r2SCAN predicts that orthorhombic CoNi₃Ti₄ [Amm2] has a mean distance from Ni to its 11 nearest neighbours of 2.608 Å.
r2SCAN gives Ti3CoNi2 [Immm] a mean distance from Ni to its 11 nearest neighbours of 2.639 Å.